| compound | symmetry | case | theory | remark | result |
|---|---|---|---|---|---|
| Mo2 Re2 S3 Te5 | P3m1, #156 | - | r2SCAN+rVV10 | doubtful | formation enthalpy -0.25 eV/atom |
| Al2 As3 Ga2 P1 | P3m1, #156 | +2% uniaxial strain along [0001], other dimensions held | PBEsol+D3(BJ) | - | average electron effective mass 0.31 mₑ |
| C4H12Br4FeP | F-43m, #216 | +1% biaxial strain in the (001) plane | DSH | - | computed E_gap 5.95 eV |
| Mo3 Nb2 Ti1 | Cmmm, #65 | -0.75% biaxial strain in the (010) plane | DFT-r2SCAN | - | longest Mo bond length in the first coordination shell 2.800 Å; strain perpendicular to the (010) plane 1.085 % |